Formula; Symmetry; System; Functional; Remark; Result
SiO2/Si3N4 (model 2); -; "N atom (bonded to 2 Si at 1.66 to 1.68 Å with an angle of 88°; 0.0 Å from the defect's centre; 1.3 Å into the amorphous Si3N4 from the interface) at an N dangling bond (backed by two Si) (charge -1; 1.3 Å into the amorphous Si3N4 from the interface) in a stack"; DFT-HSE06; one small model of the interface; ground-state intrinsic atomic orbital charge q_IAO of N -1.16 e
α-cristobalite SiO2(101) with 4.9 single silanols per nm²; -; "O atom (in C6H19GaHfN3O2; bonded to H and Ga; accepting an H bond from O) of the adsorbed product of the step Ga-O-H* + Hf(NMe2)4 → Ga-O-Hf(NMe2)3* + HNMe2 (earlier: GaMe3 binds at O-H and loses Me as CH4, then H2O replaces the grafted group's Me with OH, releasing CH4 (twice)), coverage 0.61 per nm²"; PBEsol ΔSCF on r2SCAN+rVV10 geometries; "its lab check passed, but had no case like this; the product may have lower forms"; "EB(O 1s) (adsorbate-free surface E_vac = 0, calibrated to one experimental line) 537.97 eV; ΔBE(O 1s) vs. the substrate peak 0.03 eV"
RuF2 adsorbed on the Ru(0001) surface; -; -; rev-vdW-DF2; this method missed its lab check; formation energy (reference species: Ru(s), HF(g), H2(g)) 0.27 eV
the gas-phase dissociation CrO2Br → CrO2 + Br; -; -; CCSD(T)//ωB97X-D3(BJ); "not checked against measurements; some of this molecule's thresholds have a large triples correction; spin-contaminated"; bond dissociation energy at 0 K 3.07 eV
near-interface oxygen vacancy in a-Al2O3/a-InGa3Zn2O8; -; a-Al2O3 side, 5.2 Å from interface 1, site with 4 Al nearest neighbors; DFT-HSE06; "one site in one model; one charge is only metastable; this method missed its lab check; includes rebonding"; "vertical charge transition level above the VBM of amorphous InGa3Zn2O8 (charge 0 → +1) 1.95 eV; structural relaxation energy after vertical charging, q = 0 to q = +1 1.68 eV; configuration coordinate displacement ΔQ for the +1/0 transition 7.2 amu^½ Å"
vacuum-separated ZrO2 (001) slab containing 2 cation planes and constructed from the non-centrosymmetric orthorhombic structure (space group Pca2_1); -; bulk P ∥ c, 2 H2O/face taken up in a 27 Å² cell, P+ and P− faces as cut; r2SCAN+rVV10; "not checked against measurements; the film left that phase as it relaxed, and what it became depends on the search"; "slab energy in excess of the bulk crystal and free H2O at 0 K, divided by the total area of both surfaces -0.201 J m⁻²; E_form from bulk monoclinic P21/c and free molecular H2O at 0 K -133.0 meV per cation"
Cu2O; Pn-3m; interstitial Cl; DFT-r2SCAN; "the spin is unsure; a lower state may be missing"; "number of unpaired electrons in the 0 charge state 1; number of unpaired electrons in the -1 charge state 0.0; Cl site-projected magnetic moment inside the PAW augmentation sphere, defect charge 0 0.08 μB"
amorphous phase of In-Ga-Zn-O with 10:1:1 cation stoichiometry; -; "Zn atom (bonded to 5 O; 2.27 Å from the defect) at an O vacancy holding two H (charge 0; as two H on metals; the missing O was bonded to 3 In and 1 Zn; nearest metals In at 2.1 Å, In at 2.2 Å, Zn at 2.3 Å, In at 3.1 Å and In at 3.2 Å)"; LAK on r2SCAN geometries; "such values missed their lab check; a learned potential made the glass"; electric quadrupole interaction constant C_Q(⁶⁷Zn) 20.8 MHz
initially bare amorphous HfO2, after replacing 7.5 O per nm² by 2 Cl each; -; reaction O(surface) + 2 HCl(g) → 2 Cl(surface) + H2O(g), 1.20 nm² cell; RPBE//r2SCAN+rVV10; "not checked against measurements; a rebuilt layer, which a real surface needn't reach; one patch of a glass that a learned potential made; the slab may be too thin"; "mean reaction energy between zero coverage and this coverage -0.53 eV; average reaction energy from 5.0 per nm² to this coverage -0.23 eV"
R3m InGaZnO4 with 11.1% of the Zn atoms replaced by Mg (1.4×10²¹ cm⁻³); -; layered Ga/Zn ordering, periodically repeated neutral impurities, r2SCAN lattice of the pure host crystal, spin-orbit coupling not included; DFT-r2SCAN; not checked against measurements; number of free carriers per dopant atom in the host bands 0.00
Si; -; monovacancy adjacent to the Li interstitial, total magnetic moment 2 μB for q = +1 and 3 μB for q = 0; HISS; "the spin is unsure; such values missed their lab check"; 0 K emission peak width (FWHM) for capture of a CBM electron by the +1 charge state 0.12 eV
host O atom near the interface of a-HfO2 on a-In2O3; -; 3.0 Å into the amorphous HfO2 from interface 2, total charge +1, reaction: O-H → H on another O, sought towards the channel's middle; HISS + transition-state theory with a kT/h prefactor; "one path at one site in one model; not checked against measurements"; "log10 of the forward rate constant (s⁻¹) from the ZPE-corrected barrier at 125 °C 7.3; log10 of the forward rate constant (s⁻¹) from the ZPE-corrected barrier at 400 °C 9.8; zero-point-corrected log10 of the reverse reaction rate in s⁻¹ at 125 °C 9.5; zero-point-corrected log10 of the reverse reaction rate in s⁻¹ at 400 °C 11.1"
amorphous InGaZnO4; -; "Ga atom (bonded to 4 O; 3.66 Å from the defect) at an O vacancy (charge 0; the missing O was bonded to 2 In and 1 Ga; nearest metals In at 1.4 Å, Ga at 1.7 Å, In at 2.2 Å, Ga at 3.7 Å and Ga at 3.7 Å)"; LAK on r2SCAN geometries; "such values missed their lab check; a learned potential made the glass"; ⁷¹Ga NMR quadrupolar coupling parameter C_Q 10.2 MHz
gaseous SiH3(OEt)⁺; -; doublet, cation of: ethoxysilane; ωB97X-D3(BJ); -; "Si Hirshfeld charge 0.53 e; charge from Hirshfeld population analysis on each terminal H bound to the central Si -0.01 e; net Hirshfeld charge on the ethoxide ligand 0.53 e; Hirshfeld spin population ρ_spin(Si) 0.03; Hirshfeld spin on each terminal H bound directly to the central Si 0.02; spin population on the ethoxido ligand from Hirshfeld analysis 0.93"
dissociative electron attachment to gas-phase CF3CH2CH3 producing CF3CH2⁻ and CH3; -; parent molecule: 1,1,1-trifluoropropane; PBE0-D3(BJ)//ωB97X-D3(BJ); not checked against measurements; thermodynamic energy threshold E_thr at 0 K 2.56 eV
gaseous RhF3; -; name: rhodium trifluoride; PBE0-D3(BJ)//ωB97X-D3(BJ); the singlet is spin-contaminated, so the true gap is probably about twice this; singlet energy relative to the triplet (without ZPE) 0.36 eV